compound; symmetry; system; theory; theoretical smallest direct gap [eV]
Ag4Zn2Si2Se3S5; P1, no. 1; uniaxial strain ∥ [100]: +1.5%; HSE; 2.615